gas-phase formation of Nb(C2H5)Cl4 and Zn(C2H5)Cl from NbCl5 and Zn(C2H5)2 via ligand exchange by ωB97X-D3(BJ) → reaction entropy change ΔS at 298 K and a pressure of 1 bar 3.4 J/(mol K), ZPE correction to ΔH_rxn 2.7 kJ mol⁻¹